Relaxed structures from a DFT study of gaseous Pt(MeCp)HMe2; name: hydridodimethyl(methylcyclopentadienyl)platinum

They can include metastable forms and fragments. An ion may have rearranged or come apart. Learned potentials proposed many of the starting structures.

The cation of Pt(MeCp)HMe2 (8 C, 14 H and 1 Pt atoms, charge +1, doublet), relaxed in ωB97X-D3(BJ):
23
pbc="F F F"
Pt 0.541 0.278 -0.189
C -1.545 -0.407 -1.137
C -1.385 -1.049 0.128
C -2.319 -0.998 1.291
C -0.113 -1.739 0.085
C 0.439 -1.588 -1.242
C -0.488 -0.788 -2.003
H -2.384 0.237 -1.408
H -1.775 -1.041 2.245
H -2.941 -0.092 1.267
H -2.994 -1.87 1.252
H 0.302 -2.358 0.881
H 1.342 -2.066 -1.621
H -0.357 -0.478 -3.04
H 1.015 2.126 -0.875
C 2.384 0.194 0.682
H 2.32 0.615 1.698
H 2.753 -0.838 0.744
H 3.091 0.794 0.087
C 0.621 2.625 0.055
H 0.191 1.995 0.881
H 1.479 3.148 0.493
H -0.177 3.3 -0.273

The anion of Pt(MeCp)HMe2 (8 C, 14 H and 1 Pt atoms, charge -1, doublet), relaxed in ωB97X-D3(BJ):
23
pbc="F F F"
Pt 0.721 -0.088 -1.046
C -1.403 -0.073 -0.41
C -1.412 -0.339 1.022
C -1.595 0.698 2.086
C -1.131 -1.706 1.214
C -0.957 -2.318 -0.035
C -1.117 -1.308 -1.074
H -1.892 0.792 -0.864
H -0.715 1.363 2.137
H -2.469 1.341 1.88
H -1.734 0.235 3.077
H -0.995 -2.186 2.188
H -0.677 -3.359 -0.213
H -1.382 -1.542 -2.107
H 1.132 -1.312 -2.016
C 2.759 0.236 -1.32
H 3.178 0.824 -0.483
H 3.348 -0.693 -1.407
H 2.927 0.817 -2.248
C 0.821 1.88 -0.215
H 1.274 1.833 0.796
H 1.476 2.517 -0.836
H -0.157 2.388 -0.125

The neutral form of Pt(MeCp)HMe (7 C, 11 H and 1 Pt atoms, doublet), relaxed in ωB97X-D3(BJ):
19
pbc="F F F"
Pt 0.249 1.064 -0.083
C 0.545 -1.135 0.586
C -0.453 -1.118 -0.443
C -1.877 -1.563 -0.306
C 0.169 -0.616 -1.635
C 1.533 -0.345 -1.347
C 1.768 -0.676 0.032
H 0.387 -1.463 1.613
H -2.531 -1.001 -0.989
H -2.239 -1.415 0.721
H -1.97 -2.634 -0.55
H -0.324 -0.486 -2.597
H 2.274 0.04 -2.046
H 2.715 -0.571 0.56
H -0.126 2.394 -0.83
C 0.008 2.214 1.591
H -1.032 2.573 1.666
H 0.248 1.634 2.498
H 0.656 3.104 1.557

The cation of Pt(MeCp)HMe (7 C, 11 H and 1 Pt atoms, charge +1, singlet), relaxed in ωB97X-D3(BJ):
19
pbc="F F F"
Pt 0.476 0.876 0.402
C -0.473 -1.17 0.709
C -0.038 -0.837 -0.665
C -0.915 -0.792 -1.867
C 1.433 -0.868 -0.668
C 1.842 -0.986 0.652
C 0.658 -1.186 1.506
H -1.509 -1.286 1.027
H -1.908 -0.392 -1.621
H -1.042 -1.823 -2.239
H -0.462 -0.191 -2.667
H 2.064 -0.719 -1.545
H 2.871 -0.941 1.013
H 0.685 -1.314 2.589
H 0.834 2.017 -0.599
C -0.966 2.206 0.888
H -0.426 2.831 1.632
H -1.306 2.865 0.081
H -1.818 1.71 1.373

The anion of Pt(MeCp)HMe (7 C, 11 H and 1 Pt atoms, charge -1, singlet), relaxed in ωB97X-D3(BJ):
19
pbc="F F F"
Pt 0.615 1.364 -0.002
C 0.689 -0.994 0.655
C -0.305 -1.322 -0.34
C -1.685 -1.84 -0.042
C 0.203 -0.971 -1.588
C 1.513 -0.39 -1.406
C 1.853 -0.517 -0.025
H 0.624 -1.238 1.718
H -2.232 -2.06 -0.973
H -2.277 -1.1 0.526
H -1.657 -2.767 0.559
H -0.347 -1.015 -2.532
H 2.197 -0.098 -2.205
H 2.83 -0.323 0.422
H 0.666 2.729 -0.75
C -0.503 2.474 1.297
H -1.429 2.862 0.829
H -0.804 1.855 2.166
H 0.048 3.35 1.69
